Calculated properties

tetragonal Hg2GeSe4 (#82) by DFT (r2SCAN) -> magnetic moment 0.00 Bohr magnetons per atom
rhombohedral Ni2FeSbO6 (#146) by r²SCAN+U -> formation energy from the elements -1.51 eV atom⁻¹